Calculated properties

1. CrRh2 (Cmcm, No. 63): PBEsol average DOS within approximately ±0.2 eV of the Fermi level 0.866 states/eV per atom, Voigt–Reuss–Hill shear modulus 156.1 GPa, Young's modulus (Voigt–Reuss–Hill average) 398.2 GPa, Poisson's ratio (Voigt–Reuss–Hill average) 0.276, isotropic aggregate VP 6.712 km s⁻¹, speed of sound (shear waves, polycrystal) 3.734 km s⁻¹
2. CdAl5 (P-1, No. 2): LDA (remark: doubtful: the cells may differ in a second way, such as a distortion that only some of them made, so their differences needn't come from the stated change) average DOS within approximately ±0.2 eV of the Fermi level 0.342 states/eV per atom
3. Rh2ZnIn (P4/mmm, No. 123): SCAN average DOS within approximately ±0.2 eV of the Fermi level 0.307 states/eV per atom, ⟨vF⟩ 6.571 10⁵ m/s
4. Ir2Ag (I4/mmm): PBEsol average DOS within approximately ±0.2 eV of the Fermi level 0.868 states/eV per atom, ⟨vF⟩ 3.655 10⁵ m/s, directionally averaged bare plasma frequency 5.085 eV, Drude ħω_p (ab-plane component) 5.346 eV, c-axis Drude plasma frequency 4.517 eV, directionally averaged resistivity–mean free path product 9.340 10⁻¹⁶ Ω m²
5. Cr8N (Fm-3m, No. 225): HSE06 average DOS within approximately ±0.2 eV of the Fermi level 0.866 states/eV per atom
6. Ta2ZnGa3 (R-3m): r2SCAN+SOC average DOS within approximately ±0.2 eV of the Fermi level 0.219 states/eV per atom
7. Si4GeSn3 (Cm): LDA average DOS within approximately ±0.2 eV of the Fermi level 0.039 states/eV per atom
8. WCrB2 (Amm2, No. 38): WC average DOS within approximately ±0.2 eV of the Fermi level 0.571 states/eV per atom, ⟨vF⟩ 4.170 10⁵ m/s
9. Hf2CSn MAX phase (P63/mmc), +2.25% shear strain between [1-100] and [0001]: optB88-vdW average DOS within approximately ±0.2 eV of the Fermi level 0.376 states/eV per atom
10. Ba2GaSi3 (Pmm2, No. 25): rev-vdW-DF2 average DOS within approximately ±0.2 eV of the Fermi level 0.465 states/eV per atom
11. MgTi4InN2 (P-6m2, No. 187): LDA average DOS within approximately ±0.2 eV of the Fermi level 0.592 states/eV per atom
12. Ti3ZnC (Pm-3m): HSE06 average DOS within approximately ±0.2 eV of the Fermi level 0.426 states/eV per atom, Voigt–Reuss–Hill shear modulus 126.3 GPa, Young's modulus (Voigt–Reuss–Hill average) 302.3 GPa, c11 380.0 GPa, c12 59.70 GPa, c44 107.6 GPa
13. Cd2InN (R-3m, No. 166): r²SCAN average DOS within approximately ±0.2 eV of the Fermi level 0.354 states/eV per atom, ⟨vF⟩ 5.368 10⁵ m/s, directionally averaged bare plasma frequency 4.876 eV, Drude ħω_p (ab-plane component) 5.376 eV, directionally averaged resistivity–mean free path product 17.50 10⁻¹⁶ Ω m², in-plane ρλ product 16.28 10⁻¹⁶ Ω m²
14. Y3FeZn2 (P4/mmm, No. 123): PBEsol+SOC average DOS within approximately ±0.2 eV of the Fermi level 1.146 states/eV per atom, highest spin moment of any atom 1.549 μB, maximum on-site orbital magnetic moment (absolute value) 0.064 μB
15. SrPbFeBiO6 (F-43m, No. 216), on the lattice of SrPbFeNbO6: SCAN average DOS within approximately ±0.2 eV of the Fermi level 0.070 states/eV per atom, near-EF spin polarization 41.39 %, highest spin moment of any atom 4.024 μB
16. Ag2ZnPbTe4 (I-4, No. 82): rev-vdW-DF2 average DOS within approximately ±0.2 eV of the Fermi level 0.204 states/eV per atom
17. GaAl2NAs2 (Imm2, No. 44): r²SCAN average DOS within approximately ±0.2 eV of the Fermi level 0.014 states/eV per atom
18. SrPt3P (P4mm, No. 99): PBEsol average DOS within approximately ±0.2 eV of the Fermi level 0.560 states/eV per atom, Voigt–Reuss–Hill shear modulus 56.51 GPa, Young's modulus (Voigt–Reuss–Hill average) 150.7 GPa, c11 197.8 GPa, c12 100.2 GPa, c13 133.0 GPa
19. LaPdMnGe2 (I-4m2, No. 119), at 20 GPa: WC average DOS within approximately ±0.2 eV of the Fermi level 0.799 states/eV per atom, near-EF spin polarization -2.87 %, highest spin moment of any atom 2.689 μB
20. SnGe4 (R3m): optB88-vdW average DOS within approximately ±0.2 eV of the Fermi level 0.054 states/eV per atom
21. VHf2MoC4 (Pmmm, No. 47): LDA average DOS within approximately ±0.2 eV of the Fermi level 0.445 states/eV per atom
22. TaAl2 (Pmmn): HSE06 average DOS within approximately ±0.2 eV of the Fermi level 0.405 states/eV per atom
23. TiNb2Rh3 (P4/mmm, No. 123): PBEsol average DOS within approximately ±0.2 eV of the Fermi level 0.750 states/eV per atom, Voigt–Reuss–Hill shear modulus 81.38 GPa, Young's modulus (Voigt–Reuss–Hill average) 218.8 GPa, c11 372.4 GPa, c12 129.3 GPa, c13 186.4 GPa
24. InCuSb2 (Cmmm, No. 65): TM average DOS within approximately ±0.2 eV of the Fermi level 0.455 states/eV per atom
25. Nb6InSn (Pm-3, No. 200), +2% uniaxial strain along [001]: optB88-vdW average DOS within approximately ±0.2 eV of the Fermi level 1.431 states/eV per atom
26. ordered SnSi1.5Ge0.5C2 (P3m1, No. 156), +1% uniaxial strain along [11-20], other dimensions held: HSE06 average DOS within approximately ±0.2 eV of the Fermi level 0.079 states/eV per atom, strain-induced change in total energy 1.163 meV/atom, axial stress under uniaxial loading (tensile positive) 2.305 GPa
27. ZrVNb2N4 (P3m1, No. 156): HSE06 average DOS within approximately ±0.2 eV of the Fermi level 0.180 states/eV per atom
28. GdIr3Pt2 (P6/mmm, No. 191): PBEsol+U average DOS within approximately ±0.2 eV of the Fermi level 0.802 states/eV per atom, near-EF spin polarization 1.17 %, highest spin moment of any atom 6.888 μB
29. Fe7Al2 (P-3m1), +2.4% biaxial strain in the (0001) plane: HSE12s average DOS within approximately ±0.2 eV of the Fermi level 0.429 states/eV per atom, near-EF spin polarization -46.72 %, highest spin moment of any atom 3.379 μB, strain-induced change in total energy 4.030 meV/atom, avg. in-plane stress (+ = tension) 3.671 GPa
30. HfNbCGa (P6_3mc, No. 186), on the lattice of HfNbCSn: LDA average DOS within approximately ±0.2 eV of the Fermi level 0.303 states/eV per atom
31. CaMgAgY (F-43m, No. 216): rMS-RPBEl average DOS within approximately ±0.2 eV of the Fermi level 0.796 states/eV per atom, ⟨vF⟩ 4.343 10⁵ m/s
32. In2GaN2As (P3m1, No. 156), +4.5% shear strain between [1-100] and [11-20]: rev-vdW-DF2 average DOS within approximately ±0.2 eV of the Fermi level 0.106 states/eV per atom, strain-induced change in total energy 5.456 meV/atom, tangential stress 1.991 GPa